trigonal Rb2Tl4O7 [P-31m]; r2SCAN + SOC; valence-band spin splitting 0.00 meV; valence-band spin-splitting strength αv 0.00 eV Å; spin-splitting energy ΔE (CB) 0.00 meV; spin-splitting coefficient α for conduction electrons 0.00 eV Å
monoclinic Ca2UPuN4 [P2/m]; r²SCAN; V/N 15.2 Å3/atom
monoclinic Ca2AgAl [P2_1/m]; r²SCAN; optical absorption per unit volume of a small spherical particle in water between 400 and 700 nm 43 μm²/μm³; optical absorption per unit volume of a small spherical particle in water between 700 and 1350 nm 4.3 μm²/μm³
weberite-type Ag2ZnFeF7; r2SCAN+U; magnetization M 0.00 μ_B/atom